First-principles data

Formula  Case  Method  Remark  Result
reaction CH₂CCH₂* → CH₂C* + CH₂* on Ni-terminated δ-Ni₂Si(100) (axes b < a < c)  -  r²SCAN+rVV10//rev-vdW-DF2  the same calculation in rev-vdW-DF2 missed its lab check  activation barrier relative to the adsorbed reactant 0.97 eV; transition-state energy referenced to the vapor-phase reactant -1.00 eV
reaction Si(CH3)2(OCH(CH2N(CH3)2)(CH3))* → Si(CH3)(OCH(CH2N(CH3)2)(CH3))* + CH3* on Cu(111)  -  rev-vdW-DF2  this method missed its lab check  activation barrier relative to the adsorbed reactant 1.09 eV
reaction CH* → C* + H* on Si-terminated C49-TiSi2(021) (axes a < c < b)  -  optB88-vdW//rev-vdW-DF2  the same calculation in rev-vdW-DF2 missed its lab check  activation barrier relative to the adsorbed reactant 1.51 eV
the reaction CH3C(CH)(CH3)NH2* → CH3C(C)(CH3)NH2* + H* on Rh(111)  -  RPBE//rev-vdW-DF2  -  activation barrier relative to the adsorbed reactant 0.41 eV
elementary step CHCCCH₂CHC* + * → CCHCH₂CC* + CH* on Ir(111)  -  RPBE//rev-vdW-DF2  -  activation barrier relative to the adsorbed reactant 1.26 eV
the reaction CHCCH* → CHC* + CH* on Mo(321)  -  RPBE//rev-vdW-DF2  -  activation barrier relative to the adsorbed reactant 0.81 eV
elementary step CCHCHCHC* + * → CHCHC* + CHC* on Ru(0001)  -  r²SCAN+rVV10//rev-vdW-DF2  the same calculation in rev-vdW-DF2 missed its lab check  activation barrier relative to the adsorbed reactant 1.73 eV
the reaction MoOI* → MoO* + I* on Mo/Si-terminated tetragonal MoSi2(110)  -  RPBE//rev-vdW-DF2  the saddle has no imaginary mode on a rigid slab  activation barrier relative to the adsorbed reactant 1.48 eV
decomposition of adsorbed SiH₂N(C(CH₃)(NCH₃))(CH₃) to adsorbed Me-amd and SiH₂ on Si-terminated MnP-type RhSi(011) (lattice parameters b < a < c)  Me-amd: N,N'-dimethylacetamidinate  rev-vdW-DF2  this method missed its lab check  activation barrier relative to the adsorbed reactant 0.52 eV
IrCl₂_ad → IrCl_ad + Cl_ad on IrSi (011) (Si-terminated, axes b < a < c)  -  rev-vdW-DF2  this method missed its lab check; the saddle has no imaginary mode on a rigid slab  activation barrier relative to the adsorbed reactant 0.02 eV
reaction ScCl* → Sc* + Cl* on Sc/Si-terminated ScSi(010) (axes c < a < b)  -  rev-vdW-DF2  this method missed its lab check; the program warned about an electronic state  activation barrier relative to the adsorbed reactant 0.74 eV
reaction HfCpN* → HfN* + (Cp)* on Hf/N-terminated HfN(100)  -  RPBE//rev-vdW-DF2  the program warned about an electronic state; DFT didn't follow the whole path  activation barrier relative to the adsorbed reactant 1.25 eV
reaction Co(Me-amd)* → Co(CH3NC(CH3)NCH2)* + H* on Co(0001)  Me-amd: N,N'-dimethylacetamidinate  optB88-vdW//rev-vdW-DF2  the same calculation in rev-vdW-DF2 missed its lab check  activation barrier relative to the adsorbed reactant 0.67 eV
B–O bond cleavage in adsorbed BO, leaving B* and O*, on Al₃Ti(110) with Al termination  -  RPBE//rev-vdW-DF2  -  activation barrier relative to the adsorbed reactant 1.45 eV
reaction Al(Me-amd)(CH3)* → Al(Me-amd)* + CH3* on Al-terminated RuAl(100)  Me-amd: N,N'-dimethylacetamidinate  r²SCAN+rVV10//rev-vdW-DF2  the same calculation in rev-vdW-DF2 missed its lab check  activation barrier relative to the adsorbed reactant 1.07 eV
CNH₂_ads → CNH_ads + H_ads on aluminum-terminated Al₃Ta(110)  -  r²SCAN+rVV10//rev-vdW-DF2  the same calculation in rev-vdW-DF2 missed its lab check  activation barrier relative to the adsorbed reactant 1.31 eV
Co(CO)₃(NO)* → Co(CO)₂(NO)* + CO* on Si-terminated CoSi₂(111) with 16.1 preadsorbed Si atoms/nm²  1.12 nm² cell  r²SCAN+rVV10//rev-vdW-DF2  the same calculation in rev-vdW-DF2 missed its lab check on clean surfaces' barriers  activation barrier relative to the adsorbed reactant 1.26 eV; Ea,rev (from separately adsorbed products) 0.66 eV; transition-state energy referenced to the vapor-phase reactant 0.17 eV
elementary step SiI₂N(C(CH₃)(NCH₃))(CH₃)* → SiIN(C(CH₃)(NCH₃))(CH₃)* + I* on NiSi(111) with mixed Ni/Si termination  -  rev-vdW-DF2  this method missed its lab check  activation barrier relative to the adsorbed reactant 0.12 eV
the reaction MoO(OH)Br2* → MoOBr2* + OH* on Mo/N-terminated β-Mo2N(001)  -  RPBE//rev-vdW-DF2  -  activation barrier relative to the adsorbed reactant 0.94 eV
reaction Ta(NH3)Cp(CO)* → Ta(NH2)Cp(CO)* + H* on N-terminated ε-TaN(10-11)  -  RPBE//rev-vdW-DF2  the barrier may be far too high, as the path may not begin at the reactant's lowest pose  activation barrier relative to the adsorbed reactant 0.58 eV
SiH₂Cl* → SiH₂* + Cl* on Ni(111)  -  r²SCAN+rVV10//rev-vdW-DF2  the same calculation in rev-vdW-DF2 missed its lab check  activation barrier relative to the adsorbed reactant 0.24 eV
the reaction Cu(hfac)(vtms)* → Cu(hfac)* + vtms* on Al-terminated θ-CuAl2(001) precovered with 5.5 CH3 per nm²  1.83 nm² cell, hfac: hexafluoroacetylacetonate, vtms: vinyltrimethylsilane, SiC5H12  r²SCAN+rVV10//rev-vdW-DF2  the same calculation in rev-vdW-DF2 missed its lab check on clean surfaces' barriers; the surface itself rearranges; the layer rearranges into a higher form than its reference, and a lower one may exist; it may split as it lands; the saddle has no imaginary mode on a rigid slab; further bonds break past the saddle  activation barrier relative to the adsorbed reactant 1.42 eV
the reaction CHC* → C2* + H* on Ru/Si-terminated CsCl-type RuSi(110)  -  RPBE//rev-vdW-DF2  the surface itself rearranges  activation barrier relative to the adsorbed reactant 1.60 eV
surface reaction CHOH(a) → CH(a) + OH(a) over Si-terminated PtSi(011) (axes b < a < c)  -  rev-vdW-DF2  this method missed its lab check  activation barrier relative to the adsorbed reactant 0.74 eV